| Formula | System | Functional | Remark | Activation energy with respect to the adsorbed reactant [eV] | Saddle-point energy relative to the separated reactants [eV] | Energy barrier of the reverse surface reaction, from adsorbed products [eV] | Overall energy barrier including desorption (largest rise from any state to a later one) [eV] |
|---|---|---|---|---|---|---|---|
| hydrogen-passivated silicon (001) surface with 2×1 periodicity | reaction GaCl3(g) + H* → GaCl2* + HCl(g) (exchange with a surface group; the two bonds swap partners) at a surface Si atom, lateral cell area of 2.36 nm² | ωB97M-V//r2SCAN+rVV10 | not checked against measurements | 1.49 | 0.82 | 1.00 | 1.49 |